Simulation summary

Si, Te_Si–S_Si complex, total magnetic moment 0 μB for q = +2 and 1 μB for q = +1 by DD-r²SCAN (remark: such values missed their lab check) -> relaxation energy in charge state +2, from the equilibrium geometry of charge state +1 0.03 eV, Huang–Rhys factor in charge state +2, starting from the geometry of charge state +1 1.0, effective harmonic phonon energy of the q = +2 potential energy curve in the +2/+1 configuration coordinate diagram 29 meV, relaxation energy in charge state +1, from the equilibrium geometry of charge state +2 0.03 eV, Huang–Rhys factor in charge state +1, starting from the geometry of charge state +2 0.96, effective harmonic phonon energy of the q = +1 potential energy curve in the +2/+1 configuration coordinate diagram 28 meV
alpha-Al2O3 (space group R-3c), Va_O–Va_O complex, total magnetic moment 1 μB for q = +3 and 0 μB for q = +2 by hybrid DFT (HSE06) (remark: one charge is never the lowest (negative U); a lower electronic state was found; the pair isn't bound at some charges; such values missed their lab check) -> relaxation energy in charge state +3, from the equilibrium geometry of charge state +2 1.39 eV, Huang–Rhys factor in charge state +3, starting from the geometry of charge state +2 24, effective harmonic phonon energy of the q = +3 potential energy curve in the +3/+2 configuration coordinate diagram 48 meV, relaxation energy in charge state +2, from the equilibrium geometry of charge state +3 1.38 eV, Huang–Rhys factor in charge state +2, starting from the geometry of charge state +3 23, effective harmonic phonon energy of the q = +2 potential energy curve in the +3/+2 configuration coordinate diagram 51 meV
monoclinic HfO2 (space group P21/c), Fe_i, total magnetic moment 4 μB for q = +2 and 3 μB for q = +1 by DFT (r2SCAN) (remark: the spin is unsure; a lower electronic state was found; such values missed their lab check) -> relaxation energy in charge state +2, from the equilibrium geometry of charge state +1 0.88 eV, Huang–Rhys factor in charge state +2, starting from the geometry of charge state +1 20, effective harmonic phonon energy of the q = +2 potential energy curve in the +2/+1 configuration coordinate diagram 35 meV, relaxation energy in charge state +1, from the equilibrium geometry of charge state +2 0.86 eV, Huang–Rhys factor in charge state +1, starting from the geometry of charge state +2 20, effective harmonic phonon energy of the q = +1 potential energy curve in the +2/+1 configuration coordinate diagram 34 meV
4H-SiC, H_i–Va_Si complex, k configuration on the Si sublattice, M(q = -2) = 1 μ_B, M(q = -3) = 0 μ_B by DD-r²SCAN (remark: such values missed their lab check) -> relaxation energy in charge state -2, from the equilibrium geometry of charge state -3 0.39 eV, Huang–Rhys factor in charge state -2, starting from the geometry of charge state -3 5.3, effective harmonic phonon energy of the q = -2 potential energy curve in the -2/-3 configuration coordinate diagram 66 meV, relaxation energy in charge state -3, from the equilibrium geometry of charge state -2 0.43 eV, Huang–Rhys factor in charge state -3, starting from the geometry of charge state -2 5.6, effective harmonic phonon energy of the q = -3 potential energy curve in the -2/-3 configuration coordinate diagram 71 meV
rutile TiO2 (space group P42/mnm), Cr_Ti, total magnetic moment 0 μB for q = +2 and 1 μB for q = +1 by DFT (r2SCAN) (remark: a lower electronic state was found; depends on the cell's size; such values missed their lab check) -> relaxation energy in charge state +2, from the equilibrium geometry of charge state +1 0.93 eV, Huang–Rhys factor in charge state +2, starting from the geometry of charge state +1 24, effective harmonic phonon energy of the q = +2 potential energy curve in the +2/+1 configuration coordinate diagram 31 meV, relaxation energy in charge state +1, from the equilibrium geometry of charge state +2 0.94 eV, Huang–Rhys factor in charge state +1, starting from the geometry of charge state +2 36, effective harmonic phonon energy of the q = +1 potential energy curve in the +2/+1 configuration coordinate diagram 21 meV
GaN, P_N–Ca_Ga complex, spin-polarized, total moment 0 μB at charge state +1 and 1 μB at charge state 0, not the lowest-energy structure but a metastable one at charge state +1 by hybrid DFT (HSE06) (remark: it has rearranged away from the named sites; from an extrapolated curve; such values missed their lab check) -> relaxation energy in charge state +1, from the equilibrium geometry of charge state 0 1.26 eV
ordered Hf0.5Zr0.5O2 (space group Pc), N_i, spin-polarized, total moment 0 μB at charge state +3 and 1 μB at charge state +2, not the lowest-energy structure but a metastable one at charge state +2 by hybrid DFT (HSE06) (remark: such values missed their lab check) -> relaxation energy in charge state +3, from the equilibrium geometry of charge state +2 1.95 eV